Calculated properties

Calculations on the (0 0 1) surface plane of Eu₂Cu(SO₄)₂(TeO₃)₂ (P1̄) (terminated by a half-occupied layer of Cu over O) with DFT-r2SCAN yield a surface energy per unit area of 0.6 J/m^2. With r2SCAN with HSE06 band edges, we obtain for a F dopant on a S site in bismuth indium sulfide (Bi₃In₅S₁₂) (C2/m) (crystallographic site 4i, (x, y, z) = (0.19, 0, 0.35)) an ε(0/+) − Ev of 2.09 eV and a donor ionization energy (0/+) of 0.01 eV.